monoclinic Ni3Sn4(100) contact to orthorhombic Ca2Sn(001); r2SCAN+rVV10 with HSE06 band edges (remark: this method failed a lab check: a barrier's change between two metals on one substrate); electron barrier 0.539 eV; hole barrier -0.160 eV